[DFT-PBE] AlCNi3 in Pm-3m: volume = 10.7 Å³/atom
[MACE-MPA-0 (machine-learned potential)] ScGaP2O8 in P-4: volume = 18.0 Å³/atom
[DFT-PBE] Hf2Ni3Si4 in Cmce, +3% biaxial strain in the (001) plane: volume = 14.1 Å³/atom
[DFT-PBE] CoNiAl2 in P4/mmm: volume = 11.9 Å³/atom